Calculated properties

r2SCAN+U run on Fe2GaO9Sr3 in P-3m1, #164 finished: average volume per atom = 11.4 Å3/atom
r2SCAN+rVV10 run on Br4F2OsTl2 in C2/m, #12, 189Os Mössbauer effect finished: Os isomer shift relative to a ¹⁸⁹Ir source = 0.97 mm/s